[r2SCAN] orthorhombic Pb₂Hf (space group Cmcm): density of states N(E) averaged over approximately E_F ± 0.4 eV = 0.424 states/eV per atom
[PBEsol] trigonal SnCrVC (space group P-3m1): density of states N(E) averaged over approximately E_F ± 0.4 eV = 0.849 states/eV per atom, spin polarization around the Fermi energy = 16.16 %, max. atomic spin moment m_s = 1.006 μ_B
[r2SCAN] rhombohedral AuCuPt₂Ba₄ (space group R3m), 1/1 superlattice: density of states N(E) averaged over approximately E_F ± 0.4 eV = 0.671 states/eV per atom
[HSE06] MoNi (space group Pmma): density of states N(E) averaged over approximately E_F ± 0.4 eV = 0.570 states/eV per atom